DFT results

1. Ga8Ag2Cu (space group Immm): DFT (r2SCAN) modulus of rigidity (G) 17.5 GPa, E-modulus 48.2 GPa, Poisson ratio (ν) 0.38, density ρ 7.10 g/cc, bulk modulus of elasticity 65.4 GPa, A^U 0.41
2. SrAu4Ga4 (space group P42/nmc): DFT (r2SCAN) Au 5d orbital occupancy per atom 9.6, centre of gravity of the occupied Au 5d states with respect to the Fermi energy -5.18 eV, Ga 4s orbital occupancy per atom 1.3, centre of gravity of the occupied Ga 4s states with respect to the Fermi energy -6.48 eV, Ga 4p orbital occupancy per atom 2.4, centre of gravity of the occupied Ga 4p states with respect to the Fermi energy -3.64 eV
3. Ba3YAs3 (space group P21/c): r2SCAN+rVV10 shifted to the HSE06 gap calculated E_onset − Eg 0.08 eV, photon energy at which the direct absorption coefficient reaches 10 μm⁻¹ 2.29 eV, direct contribution to the absorption coefficient at 589 nm 5.2 per μm, maximum theoretical PV efficiency for a 0.5-micrometer-thick absorber (direct absorption only) 20.5 %
4. Li2Rb2GeO4 (space group P-1): hybrid DFT (HSE06) calculated minimum direct band gap 5.37 eV, calculated fundamental gap including spin–orbit effects 5.29 eV
5. UZr2F11 (space group Ibam): r2SCAN+U maximum sphere-projected spin moment 2.54 μ_B
6. IrLa4PS2 (space group P2/m): r2SCAN+rVV10 La 5d orbital occupancy per atom 2.0, centre of gravity of the occupied La 5d states with respect to the Fermi energy -3.08 eV, La 4f orbital occupancy per atom 0.2, centre of gravity of the occupied La 4f states with respect to the Fermi energy -2.50 eV, Ir 5d orbital occupancy per atom 8.0, centre of gravity of the occupied Ir 5d states with respect to the Fermi energy -2.69 eV
7. IrMg5Y (space group Cmcm): DFT (r2SCAN) incompressibility 57 GPa
8. CdZr (space group P4/nmm): DFT (r2SCAN) Im ε_inter at ħω = 3 eV 17, Im ε_inter at ħω = 5 eV 6.0
9. Mn3Fe3P4O16 (space group P2_1): r2SCAN+U shifted to the HSE06 gap long-wavelength refractive index 1.73, clamped-ion dielectric permittivity ε(∞) 3.00, refractive index at 589 nm 1.75, birefringence Δn at long wavelengths 0.010, optical anisotropy Δn (589 nm) 0.010, Abbe number Vd 49
10. Ir4SiP (space group P4/mmm): DFT (r2SCAN) reflectance at 450 nm 40 %, reflectance at 550 nm 41 %, reflectance at 633 nm 72 %, reflectance at 650 nm 78 %
11. ZrGaLaO5 (space group C2/c): DFT (r2SCAN) shortest Ga–O distance 1.84 Å, shortest Zr–O distance 2.03 Å, shortest La–O distance 2.34 Å
12. GaZn2Zr2 (space group P4/mbm): DFT (r2SCAN) avg. Bader vol. (Zr) 16.3 Å^3, avg. Bader vol. (Zn) 17.9 Å^3, avg. Bader vol. (Ga) 20.9 Å^3
13. AlIr2Y2 (space group C2/c): DFT (r2SCAN) ωp 2.30 eV, rms Fermi velocity ⟨v_F²⟩^(1/2) 2.55 ×10⁵ m/s, electrical resistivity times electron MFP 27.7 ×10⁻¹⁶ Ω m², smallest intraband plasma frequency 1.60 eV, max. plasma freq. 2.87 eV, product of bulk resistivity and mean free path (ρ0λ) along the optimal axis 18.8 ×10⁻¹⁶ Ω m²
14. NaYbC2O6 (space group Pmc2_1): hybrid DFT (HSE06) calculated electronic band gap 3.2 eV
15. In4ZnAu3La2 (space group P-4m2): DFT (r2SCAN) bare intraband plasma frequency ħω_p 4.78 eV, lowest principal unscreened plasma frequency 4.14 eV, energy of the lowest plasmon mode 11.21 eV, plasmonic quality factor −ε1/ε2 at 633 nm 0.30, percentage of solar radiation absorbed by an opaque slab 41 %, visible light transmittance of a 10 nm film 31 %
16. AlMn3Ta2 (space group P6_3/mmc): DFT (r2SCAN) Im ε_inter at ħω = 3 eV 19, Im ε_inter at ħω = 5 eV 9.3